DFT results

LaAgSi in #109, (001) biaxial strain, ε = -1.2% by r²SCAN -> lowest q = 0 optical phonon frequency ν_opt (minus sign if imaginary) 72.82 1/cm
Mg3Sc4Cu in #123 by HSE -> lowest q = 0 optical phonon frequency ν_opt (minus sign if imaginary) 67.36 1/cm